| compound | symmetry | system | method | mean screening shift of the O 1s core level [eV] |
|---|---|---|---|---|
| ScNb2O6 | P21/c | - | r2SCAN | 0.52 |
| β-Lu2Si2O7 | - | element: O | r2SCAN | 2.59 |
| LiSr3TaO6 | R-3c | element: O | r2SCAN | 1.62 |
| NbV3O10 | P-4m2 | - | r2SCAN | 0.93 |
| Ni3Mo2O8(TeO3) | C2/m | - | r2SCAN | 1.13 |
| GaTa3O9 | Pmc21 | element: O | r2SCAN | 1.47 |